Formula & Space group & Case & Method & Remark & Result \\
\hline
amorphous indium gallium zinc oxide with an atomic ratio of In:Ga:Zn = 2:1:3 & - & Zn atom (bonded to 4 O at 1.89 to 2.04 Å), quenched sample no. 3, free of defects & HSE06 on r2SCAN geometries & such values missed their lab check; a learned potential made the glass & ⁶⁷Zn quadrupole coupling constant (C_Q) 21.2 MHz \\
amorphous indium gallium zinc oxide with an atomic ratio of In:Ga:Zn = 1:4:1 & - & mean spectrum of 8 random O atoms, quenched structure 8, no defects, broadening of 1 eV, energy axis shifted so the ZnO peak matches experiment & LAK with a full core hole on r2SCAN geometries & not checked against measurements; a learned potential made the glass & O K-edge absorption intensity at the top of peak 1 of 2 (as a cross section) 1.03 Mb; O K-edge XAS intensity at the top of peak 2 of 2 (as a cross section) 0.86 Mb \\
the aqueous cleavage of the Si-H bond of Si(SiH3)(SnH3)(OH)-H (a cluster model of SiGeSn) by F⁻ & - & 3 further explicit waters, etchant at 1 mol/L, associative path & PBE0-D3(BJ)/SMD//B3LYP-D4 & this method missed its lab check; no saddle was found, so a constrained structure stands in for it & ΔG_TS1 relative to the sum of the isolated reactants (Si–F bond making, T = 25 °C) 39.0 kJ/mol \\
α-cristobalite SiO2(101) slab with 4.9 single Si–OH groups per square nanometer of surface & - & reaction O-H* + BCl3 + NH3 → O-BCl2* + NH3·HCl (first ligand exchange), lateral cell size 1.63 nm² & HSE06-D3(BJ)//r2SCAN+rVV10 with a CCSD(T) cluster correction & not checked against measurements & co-adsorption energy of both molecules before reaction, negative if bound -1.39 eV; reaction energy from isolated reactants to adsorbed products (before desorption) -2.20 eV \\
amorphous In-Zn oxide (In:Zn = 1:2) & - & O atom (bonded to 1 In and 3 Zn; 3.48 Å from the defect) at interstitial H (charge +1; as a hydroxyl; nearest metals Zn at 2.5 Å, In at 2.6 Å, Zn at 2.6 Å, Zn at 2.6 Å and In at 3.0 Å) & LAK on r2SCAN geometries & such values missed their lab check; a learned potential made the glass; includes a lasting rearrangement of the glass & C_Q(¹⁷O) 2.73 MHz \\
single TiOI2 sheet adopting the NbOI2 crystal structure & - & second-lowest form kept from a search in a 1×2 cell, on the polar form's lattice, space group Pmm2 & r2SCAN+rVV10 & not checked against measurements; only roughly relaxed, and may have returned to the polar or another known form & energy relative to the polar phase 2 meV per 8-atom cell; absolute electrostatic potential step across it 0.00 V; height difference h between the uppermost and lowermost atomic planes 3.99 Å \\
cobalt monosilicide & P213 & one N atom captured by the Si monovacancy & RPBE on rescaled r2SCAN geometries & not checked against measurements & log10 of the vacancy concentration per host atom required to trap 50% of the N at 100 °C -22.5; log10 of the vacancy concentration per host atom required to trap 50% of the N at 400 °C -12.5; log10 of the vacancy concentration per host atom required to trap 50% of the N at 800 °C -7.9 \\
amorphous In-Zn-O with In:Zn = 1:5 & - & O atom (bonded to 1 In and 3 Zn; 3.20 Å from the defect) at an O vacancy holding two H (charge 0; as two H on metals; the missing O was bonded to 2 In and 2 Zn; nearest metals Zn at 1.9 Å, In at 2.2 Å, In at 2.5 Å, Zn at 2.7 Å and Zn at 3.6 Å) & LAK on r2SCAN geometries & such values missed their lab check; a learned potential made the glass; the sign means little, as η is near 1 & C_Q(¹⁷O) -1.44 MHz \\
AlHI2* → AlI2* + H* on D0₂₃-ZrAl3(110), Al-terminated & - & - & rev-vdW-DF2 & this method missed its lab check & activation energy (E_a) relative to the adsorbed reactant state 0.31 eV; transition-state energy relative to the gas-phase reactant -2.26 eV \\
titanium aluminide & P4/mmm & L1₀, compressive loading along [001], remaining stress components relaxed to zero & GGA-PBEsol & not checked against measurements; in r2SCAN an instability sets in before the peak & first-peak true compressive stress of the perfect crystal 9.82 GPa; engineering compression strain ε_peak corresponding to the peak stress 13 % \\
zircon-type hafnium silicate & - & argon interstitial (Ar_i) & DD-RSH-CAM & the guest may have taken a host atom's site & r_min(Ar–Hf), charge state q = +2 2.51 Å \\
AlCp adsorbed on Al/Cu-terminated η2-CuAl(001) (axes b < c < a) & - & - & detailed balance with unit sticking on r2SCAN+rVV10//rev-vdW-DF2 & the same calculation in rev-vdW-DF2 missed its lab check on binding energies & log10 k_des (s⁻¹) at 200 °C 1.5; log10 k_des (s⁻¹) at 300 °C 3.9; log10 k_des (s⁻¹) at 400 °C 5.6 \\
adsorbate-free Cu(111) & - & reaction SiH3(NiPr2) → SiH3* + NiPr2* (dissociative adsorption), lateral cell area of 0.88 nm² & rev-vdW-DF2//r2SCAN+rVV10 & not checked against measurements & E_ads before reaction (negative = bound) -0.69 eV; reaction energy ΔE, separated reactants → product -0.08 eV; reaction energy ΔE, separated reactants → product, at the most favorable site found -0.25 eV \\
gas-phase reaction SiHCl2NH2 + NH3 → SiHCl(NH2)2 + HCl & - & - & CCSD(T)//ωB97X-D3(BJ) & the same calculation in ωB97M-V missed its lab check on activation energies; the saddle lies below the separated products & enthalpy of activation at 298 K (singlet pathway, from separated reactants) 22.1 kJ/mol \\
a-Ga2O3 & - & Ga atom (with a share of the trapped electrons; neighbours O at 1.91, 2.01, 2.01, 2.09 and 2.13 Å; nearest metal Ga at 2.73 Å; 1.72 Å from the defect) at an O vacancy (charge 0; the missing O was bonded to 4 Ga; nearest metals Ga at 1.2 Å, Ga at 1.7 Å, Ga at 2.2 Å, Ga at 2.5 Å and Ga at 3.5 Å) & r²SCAN & not checked against measurements; a learned potential made the glass; with the core hole its sign may differ & Ga 1s XPS binding energy shift (initial-state approximation) referenced to the mean of all Ga sites in the defect-free film -0.04 eV; change in the atom's initial-state Ga 1s binding energy on introducing the defect 0.28 eV \\
HfAl2O5 (amorphous) & - & reaction Al-O + H2 → Al-H + H-O of one molecule with one Al-O bond, mean of representative bonds, n = 3 & r2SCAN on r2SCAN+rVV10 geometries & barely checked against measurements; a learned potential made the glass; probably about 0.2 eV too low, to judge by coupled cluster on molecules; the search is unsure in glasses with a metal; many such bonds gave no path; at some sites the attacked bond doesn't fully break & barrier height ΔE‡ relative to the infinitely separated molecule and glass 2.73 eV \\